Q: What does DFT (r2SCAN) give for V2ReCuAs2 in Imma (remark: doubtful: the cell and its end members may not have kept one structure)?
A: The mixing enthalpy with respect to P4/nmm VCuAs and P4/nmm VReAs is -46.53 meV per atom.